[r²SCAN+SOC] TiNbAlN(11-20) surface [P-6m2, hexagonal], d_slab = 7.5 Å: average DOS within approximately ±0.2 eV of the Fermi level = 0.642 states/eV per atom
[DD-r²SCANH] AuI [Cmme, orthorhombic], chlorine atom occupying an iodine lattice site (Cl_I), 1 of 16 replaced: calculated largest spacing between adjacent energy levels near the Fermi level = 2.359 eV, calculated energy gap between occupied and unoccupied states = 2.359 eV
[r2SCAN meta-GGA] Ti5MnIr6 [Immm, orthorhombic], palladium atom occupying an iridium lattice site (Pd_Ir) (13-fold site), 1 of 12 replaced: lattice parameter a = 4.161 Å, unit cell dimension b = 6.909 Å, unit-cell parameter c = 12.35 Å, mean dopant–neighbour distance over the 13 closest atoms = 2.812 Å, ΔV_atom/V_atom = 0.261 %
[r2SCAN meta-GGA] L12 Cu3Zn(111) surface, d_slab = 4.2 Å: E_surf = 1.4 J m⁻²
[r2SCAN meta-GGA] YAg5 [F-43m, cubic]: lattice parameter a = 7.755 Å
[GGA-PBEsol] HNiOCl [Cm, monoclinic], gold atom occupying a nickel lattice site (Au_Ni), 1 of 9 replaced: substitution energy = 2.4 eV
[BLYP] La2BiS [R-3m], Sr substituting for La, 1 in 14 (remark: doubtful: it includes the strain energy of another functional's geometry): substitution energy = -0.1 eV
[r2SCAN meta-GGA] Mo4Co3 [P6/mmm, hexagonal]: calculated energy band gap = 0.0 eV
[GAM] Ni2In-type MnCoGe, gallium atom occupying a cobalt lattice site (Ga_Co), 1 of 12 replaced (remark: doubtful: it includes the strain energy of another functional's geometry): substitution energy = 1.0 eV
[r²SCAN+D3(BJ)-ATM] ordered SrMg0.5Zn0.5(110) surface [Fm-3m, cubic], d_slab = 5.6 Å: E_surf = 0.6 J m⁻²
[GGA-PBEsol] AgBSe2, aluminum atom occupying a boron lattice site (Al_B) in a sheet, 1 of 8 replaced: ionisation energy = 5.5 eV
[GGA-PBEsol] MgScZn3(001) surface [Cmcm, orthorhombic], d_slab = 4.3 Å: electron work function = 4.1 eV
[r2SCAN meta-GGA] Au4CuInSn6 [R3, rhombohedral], neutral gold vacancy (V_Au) (site 4 of 4), 24-atom host supercell, chemical potentials taken from the elemental phases: ΔE_f = 0.7 eV
[PET-OMat-S+D3(BJ) (machine-learned potential)] YHBrI [P63mc, hexagonal]: Hill shear modulus = 19.24 GPa, polycrystalline Young's modulus (Hill) = 47.86 GPa, single-crystal elastic constant C11 = 97.28 GPa, single-crystal elastic constant C12 = 22.95 GPa, single-crystal elastic constant C13 = 6.60 GPa, single-crystal elastic constant C33 = 41.94 GPa
[vdW-DF3-opt1] SrPtAu11 [P-1, triclinic], neutral hydrogen at an interstitial site (H_i), periodic cell with 26 atoms: average DOS within approximately ±0.4 eV of the Fermi level = 0.267 states/eV per atom
[PBEsol+SOC] MnFeAl(100) surface [P4/nmm, tetragonal], d_slab = 4.2 Å: magnetic moment = 1.6 μ_B/atom